Simulation summary

Compound & Symmetry & Functional & net spin moment [Bohr magnetons per atom] \\
\hline
YRuVO$_{6}$ & P-1 & DFT-r2SCAN & 0.0 \\
Cu$_{2}$RhO$_{2}$F & Pnma & DFT-r2SCAN & 0.0 \\
vanadyl arsenate & P4/n & r2SCAN+rVV10 & 0.0 \\
Mg3MnVO5 & Cm & r2SCAN+U & 0.0 \\